Calculated properties

- MgAs2Br2 [P-3m1]: HSE06 hybrid DFT calculated bandgap energy 1.98 eV
- KNa(NO3)2 [Cc]: r²SCANh calculated bandgap energy 5.00 eV